Computed values

compound, space group, method, result
VO2F, Cc, r²SCAN, shear modulus 42 GPa; modulus of elasticity in tension 88 GPa
rhombohedral ZnNi2SeO6, "R-3, #148", r2SCAN+U, shear modulus 60 GPa
cubic Fe-Pd compound Fe2Pd, "Fd-3m, #227", r²SCAN, shear modulus 86 GPa; modulus of elasticity in tension 222 GPa
orthorhombic cadmium aluminum oxide CdAl2O4, "Pnma, #62", r²SCAN, shear modulus 113 GPa; modulus of elasticity in tension 289 GPa
trigonal sodium yttrium sulfide Na2YS2, "P-3m1, #164", r²SCAN, shear modulus 14 GPa; modulus of elasticity in tension 36 GPa
hexagonal yttrium vanadium germanide YVGe3, "P63/mmc, #194", r²SCAN, shear modulus 56 GPa; modulus of elasticity in tension 141 GPa
hexagonal tungsten osmium nitride W2OsN, "P-6m2, #187", r²SCAN, shear modulus 227 GPa; modulus of elasticity in tension 570 GPa
cubic nickel gallium germanide Ni3Ga4Ge4, "P-43m, #215", r²SCAN, shear modulus 52.6 GPa; modulus of elasticity in tension 135 GPa
Dy2Ni2Pb, P4/mbm, PBEsol, shear modulus 38 GPa; modulus of elasticity in tension 99 GPa
orthorhombic vanadium cobalt boride VCoB3, "Cmcm, #63", r²SCAN, shear modulus 224 GPa; modulus of elasticity in tension 540 GPa
rhombohedral indium tin molybdenum sulfide In3Sn2Mo2S4, "R-3m, #166", r2SCAN+rVV10, shear modulus 28 GPa; modulus of elasticity in tension 73 GPa
orthorhombic zirconium tin oxide ZrSnO4, "Cmmm, #65", PBEsol, shear modulus 91 GPa; modulus of elasticity in tension 237 GPa
MgZnCl4, P2/m, r²SCAN, shear modulus 10 GPa; modulus of elasticity in tension 24 GPa
monoclinic thallium plutonium oxide TlPuO4, "P21/c, #14", r²SCAN, shear modulus 22 GPa; modulus of elasticity in tension 57 GPa
rhombohedral Ca-Mg-Cu-Zn compound Ca2Mg2Cu6Zn9, "R-3m, #166", r²SCAN, shear modulus 43 GPa; modulus of elasticity in tension 111 GPa
orthorhombic copper oxide Cu3O2, "Cmmm, #65", r2SCAN+U, shear modulus 12 GPa; modulus of elasticity in tension 34 GPa